## m-ZrO2 (-111) slab in vacuum (P21/c, 6 cation layers), 2 Zr of the second cation layer replaced by Al, with 1 O vacancy, per 44 Å² cell, no adsorbates
r2SCAN on r2SCAN+rVV10 geometries results
remark: not checked against measurements
solution energy (taking up corundum and giving off monoclinic ZrO2): 1.086 eV per Al
change on doping in the vacuum-level step (face near the dopants minus far face): -0.21 eV

## m-HfO2 (001) slab in vacuum (P21/c, 6 cation layers), 2×1 cell, bare, doped with 1 Al for Hf and 1 interstitial H per 53 Å² cell, dopants in the middle layers
LDA on r2SCAN+rVV10 geometries results
remark: not checked against measurements
solution energy (taking up corundum and H2O and giving off monoclinic HfO2): 0.789 eV per Al
magnitude of the change on doping in the vacuum-level step: 0.05 eV